Computed values

Task: estimate the r2SCANh result for the hafnium aluminum carbide HfAl4C4 [P-3m1, no. 164].
Answer: volume 11.6 Å³/atom

Q: What does r2SCAN meta-GGA give for L12 Ni3Ge?
A: The density is 9.37 g/cm³, the energy above competing phases is -37 meV/atom, the cohesive energy is 4.70 eV/atom and the states at Fermi level is 0.53 per eV per atom.

Task: estimate the r2SCAN+rVV10 result for LiGdAg8Cd2Sn4Se8S8 [C2, no. 5].
Answer: volume 25.8 Å³/atom

Q: What does band alignment in G0W0 (on r2SCAN's bands) give for a (0001)-oriented surface of YSiTe3 [R-3, no. 148]?
A: The ionisation energy by G0W0 is 6.79 eV and the electron affinity by G0W0 is 4.75 eV.

Task: estimate the r2SCAN meta-GGA result for a (001)-oriented surface of ScTiGa4 intermetallic [I-4m2, no. 119].
Answer: surface energy 1.06 J/m2

Task: estimate the DFT (PBEsol) result for the hafnium zirconium mercury carbide Hf2Zr2Hg2C3 [P-3m1, no. 164].
Answer: magnetic moment 0.00 μB/atom

Q: What does r2SCAN meta-GGA give for Ta10C9 [C2/m]?
A: The formation energy is -0.70 eV/atom.
Experimentally, TaC0.90 (alloy, γ, Fm-3m) has a formation enthalpy of -132.8 kJ/mol, or -0.7244 eV/atom (298 K).

Q: What does HSE06 hybrid DFT give for the magnesium oxide MgO [P6_3/mmc, no. 194]?
A: The bulk modulus in HSE06 is 166 GPa, the shear modulus in HSE06 is 123 GPa and the Young's modulus in HSE06 is 296 GPa.
In experiments on MgO (Fm-3m), the bulk modulus is 160.3 GPa (ground-state structure, not zinc-blende) and the Young's modulus is 332 GPa (298 K, Irtran 5). In experiments on MgO (cubic, Fm-3m), the shear modulus is 130.3 GPa.

Q: What does r2SCAN+rVV10 (on a learned potential's structures, which DFT didn't relax again where its forces were small, with any size correction from that potential's own relaxations) give for the lanthanum praseodymium fluoride LaPrF6 [P321, no. 150] (ion: F, by: vacancy, directions: 1)?
A: The migration barrier for F by vacancies along the easiest path is 0.27 eV.

Q: What does r2SCAN+rVV10 give for HgTe [Pa-3]?
A: The formation energy is -0.12 eV/atom.
Experimentally, HgTe (F-43m) has a formation enthalpy of -33.9 kJ/mol (298 K).

Task: estimate the r2SCAN+rVV10 result for ZrOSe [P4/nmm, no. 129].
Answer: bulk modulus 65 GPa

Q: What does r2SCAN meta-GGA give for the actinium hafnium nitride AcHfN2 [R-3m, no. 166]?
A: The surface energy of the lowest termination of the easiest face is 0.91 J/m² and the work function of the lowest termination of the easiest face is 1.82 eV.

Task: estimate the r2SCAN meta-GGA result for the sodium yttrium carbide NaY7C4 [P-6m2, no. 187].
Answer: volume 23.7 Å³/atom

Task: estimate the r2SCAN meta-GGA result for Ir10Cu4Au16Be10Al5 [I4/m, no. 87].
Answer: bulk modulus 184 GPa

Q: What does r2SCAN meta-GGA give for a (01-18)-oriented surface of Sc3WRu4 intermetallic [R-3m, no. 166]?
A: The surface energy is 2.42 J/m2.

Task: estimate the r2SCAN meta-GGA result for the (131) surface of Ni3AuN [Cmcm] (no spin).
Answer: surface energy 1.47 J/m2

Task: estimate the r2SCAN meta-GGA result for a B interstitial defect (B_i) in Ca4La6IrPd39Al10 [Pmm2, no. 25].
Answer: binding energy of one added B atom 2.15 eV and volume that one added B atom takes up 5.0 Å³

Q: What does r2SCAN0 give for RbCa23BiZr3O32 [Fmm2, no. 42]?
A: The calculated band gap is 5.20 eV.

Task: estimate the r2SCAN meta-GGA result for K2BaHfW2O9 [P3m1, no. 156].
Answer: formation energy -2.75 eV/atom

Task: estimate the HSE06 hybrid DFT result for PbTeO4 [C2/c, no. 15].
Answer: calculated band gap 3.21 eV

Task: estimate the r2SCAN meta-GGA result for a (110)-oriented surface of BaSr3Ga2Nb2O12 [P4/nmm, no. 129].
Answer: surface energy 1.25 J/m2

Task: estimate the r2SCAN meta-GGA result for the (103) surface of CuZn2GaTe4 [I-4].
Answer: surface energy 0.44 J/m2

Task: estimate the HSEsol result for Na20Ag4Ge7RuSe28 [P1].
Answer: calculated band gap 1.51 eV

Q: What does HSE06 hybrid DFT give for Bi2W4Se5S3Br3Cl3 [P3, no. 143]?
A: The calculated band gap is 1.82 eV.

Q: What does the study of adsorption in HSE06 (starting from r2SCAN's structures) give for the (010) surface of Cu2ZnSiS4 [Pmn21] (slab: large)?
A: The adsorption energy of CO by HSE06 is -0.58 eV.

Task: estimate the r2SCAN meta-GGA result for Zr12N16H [P1, no. 1] (NM calculation).
Answer: volume 11.0 Å³/atom

Q: What does r2SCAN meta-GGA give for Sr4GeP4 [P-43n, no. 218]?
A: The calculated band gap is 1.35 eV.

Task: estimate the r2SCAN meta-GGA result for LuScP2 [P4/mmm].
Answer: shear modulus 71 GPa and Young's modulus 171 GPa

Task: estimate the vdW-DF-cx result for the rubidium protactinium bromide RbPaBr6 [R-3m, no. 166].
Answer: magnetic moment 0.00 μB/atom

Q: What does r2SCAN+rVV10 give for the lutetium bismuth sulfide LuBiS3 [C2/m, no. 12]?
A: The volume is 25.2 Å³/atom.

Q: What does r2SCAN meta-GGA give for Ca6As2Se3 [C2/m]?
A: The volume is 29.5 Å³/atom.

Task: estimate the r2SCAN+rVV10 result for CsNaLiSb [R-3m].
Answer: shear modulus 8 GPa and Young's modulus 20 GPa